Calculated properties

4H-carborundum [P6₃mc], substitutional Mn impurity at the Si site, 4H polytype, charge +1, spin 1, on the hexagonal site of Si, about C3v symmetry, nucleus: C with 4 Si at 1.88 to 1.90 Å, 4.73 Å from the atom with the most spin, mean of 3 alike by HSE06 (remark: may be spin-contaminated) => smallest-magnitude principal value of the ¹³C hyperfine tensor -0.35 MHz, intermediate-magnitude principal value of the ¹³C hyperfine tensor -0.39 MHz, A(¹³C) principal value (largest in magnitude) -1.56 MHz, core contribution to A_iso(¹³C) 0.70 MHz